Calculated properties

Formula & Space group & Case & Method & Net magnetic moment [μB/atom] \\
\hline
orthorhombic KMgVF$_{6}$ & Imma & - & DFT (r2SCAN) & 0.22 \\
NiI$_{2}$ & - & nanosheet & DFT-PBE & 0.67 \\